LiUNpSe$_{4}$ [Imma] was studied in r²SCAN+rVV10, where its electronic density of states N(E$_{F}$) with SO coupling equals 0.22 per eV per atom.